Simulation summary

Within r2SCAN+rVV10, BiBr2Cl (space group No. 62) is found to have a highest hole effective mass in any crystal direction of 3.73 m_0, an energy separation between the highest and second-highest valence bands at the VBM k-point of 0.12 eV, a minimum energy separation to the next conduction band for states near the CBM of 0.00 eV, a minimum VB1–VB2 splitting over states near the VBM of 0.00 eV, a mean effective mass m* of the heavier charge carrier of 2.46 m_0 and a ratio of the larger to the smaller of the average electron and hole effective masses of 4.13. Within r2SCAN+rVV10, Na2LiPr3Cl12 (space group No. 1) is found to have a volume of 23 Å^3/atom.